Compound; Case; Method; Remark; Infrared intensity (per cell, summed over both in-plane directions) [km/mol]
α-cristobalite SiO2(101) with 4.9 single silanols per nm²; band of the symmetric In-C stretch of CH3 bonded to In (one mode per cell) at the reacting site after the step Hf-O-H* + InMe3 → Hf-O-InMe2* + CH4 (earlier: HfCl4 binds at O-H and loses Cl as HCl, then H2O replaces the grafted group's Cl with OH, releasing HCl (three times)), 1.6 nm² cell; GGA-PBEsol; "not checked against measurements; noisy force constants; the product may have lower forms; rough, from few k-points"; 18